DFT results

Q: What does HSE06 give for Li2Ti2Pt2AlGa (space group P4mm) (remark: doubtful: it includes the strain energy of another functional's geometry)?
A: The energy of mixing from LiTiPtGa and LiTiPtAl in the P4/nmm structure is 1.762 meV/atom.